First-principles data

At the r²SCAN level, an O atom (bonded to 4 In; 3.54 Å from the defect) at an O vacancy (charge +2; the missing O was bonded to 4 In; nearest metals In at 2.1 Å, In at 2.3 Å, In at 2.6 Å, In at 2.7 Å and In at 3.3 Å) in amorphous form of In$_{2}$O$_{3}$ (remark: such values missed their lab check; a learned potential made the glass) shows an electric quadrupole coupling constant C_Q of the O-17 nucleus of -1.27 MHz and an asymmetry parameter η of the electric field gradient tensor of 0.20.

According to HSE06 on r2SCAN geometries, an O atom (bonded to 3 Ga; 2.04 Å from the defect) at an O vacancy (charge +2; the missing O was bonded to 3 Ga; nearest metals Ga at 2.1 Å, Ga at 2.4 Å, Ga at 3.0 Å, Ga at 3.1 Å and Ga at 3.6 Å) in amorphous In-Ga oxide (In:Ga = 1:5) (remark: such values missed their lab check; a learned potential made the glass; includes a lasting rearrangement of the glass) has an electric quadrupole coupling constant C_Q of the O-17 nucleus of 6.60 MHz.

According to r²SCAN, an O atom (bonded to 1 In and 2 Ga; 2.85 Å from the defect) at interstitial H (charge -1; as H on metal; nearest metals Ga at 1.5 Å, Ga at 2.8 Å, Ga at 3.0 Å, Ga at 3.3 Å and In at 3.4 Å) in amorphous In-Ga oxide (In:Ga = 1:2) (remark: such values missed their lab check; a learned potential made the glass; usually not the lowest form at this charge) has an electric quadrupole coupling constant C_Q of the O-17 nucleus of 4.94 MHz and an asymmetry parameter η of the electric field gradient tensor of 0.35.

At the HSE06 on r2SCAN geometries level, an O atom (bonded to 3 In; 3.60 Å from the defect) at an O vacancy (charge 0; the missing O was bonded to 2 In and 2 Zn; nearest metals In at 1.8 Å, In at 1.9 Å, Zn at 2.0 Å, Zn at 2.6 Å and Ga at 3.7 Å) in amorphous In-Ga-Zn-O (In:Ga:Zn = 5:1:6) (remark: such values missed their lab check; a learned potential made the glass) shows an electric quadrupole coupling constant C_Q of the O-17 nucleus of 4.57 MHz.